Calculated properties

G0W0@r²SCAN gives Th3GeO8 (space group P4/nbm) (start: r²SCAN, carriers: holes) (remark: or more) a hole mass mh at the G_0W_0 level (max. over directions) of 50 mₑ.